DFT results

1. Ti at the Σ9 (221)[1-10] symmetric tilt grain boundary in bcc W, substituting on the most open W site, one solute atom per 0.90 nm²: r²SCAN (remark: this method missed its lab check) segregation energy from a substitutional site in bulk W (negative if bound) -0.17 eV
2. molybdenum at the coincidence-lattice interface between the (001) faces of W and TiN, area per solute 0.80 nm², supercell with 8:9 surface cells, rotation angle 45°, in-plane strains in TiN of -0.2% and -0.2%: r²SCAN (remark: not checked against measurements; an idealized interface, with no sites tried inside the TiN) segregation energy from a substitutional site in bulk W (negative if bound) (most stable site) -0.41 eV